Computed values

transition-state theory with Eckart tunneling on PW6B95-D3(BJ)//ωB97X-D3(BJ) gives the gas-phase ligand exchange ZrF4 + SiH2Cl2 → ZrClF3 + SiH2ClF (remark: not checked against measurements) a log10 of the bimolecular rate constant in cm³/(molecule·s) at 100 °C (high-pressure limit) of -18.6, a log10 of the bimolecular rate constant in cm³/(molecule·s) at 200 °C (high-pressure limit) of -17.7, a log10 of the bimolecular rate constant in cm³/(molecule·s) at 300 °C (high-pressure limit) of -17.1 and a log10 of the bimolecular rate constant in cm³/(molecule·s) at 400 °C (high-pressure limit) of -16.6.